{"formula": "H interstitial near the m-ZrO₂(001)/a-SiO₂ interface", "case": "0.4 Å into the amorphous SiO2 from interface 1, bonded to 1 O at charge +1, bonded to 2 Zr at charge -1", "xc": "TASK", "remark": "one site in one model; shallow levels aren't counted; its depth differs with its charge", "lowest-energy charge state with the Fermi level at the valence-band maximum of monoclinic ZrO₂ [e]": 1, "q_stable (EF at CBM of m-ZrO₂) [e]": -1}